First-principles data

tetragonal SrTiO3 in I4/mcm, Mo on Ti's site, charge 0, spin 1, about C4h symmetry, nucleus: Ti with 6 O at 1.93 to 2.00 Å, 3.93 Å from the atom with the most spin, mean of 4 alike by HSE06 hybrid DFT (remark: hardly checked against measurements for such a metal; much of the isotropic part may be the PAW potential's error; some of the distortion may be the host's own; the orbital term is left out, and may be large) => principal titanium-47 hyperfine parameter closest to zero 0.81 MHz, ⁴⁷Ti principal hyperfine coupling constant (intermediate in magnitude) 0.82 MHz, principal titanium-47 hyperfine parameter of greatest magnitude 1.57 MHz, core-polarization (CP) term of the ⁴⁷Ti contact hyperfine interaction 0.89 MHz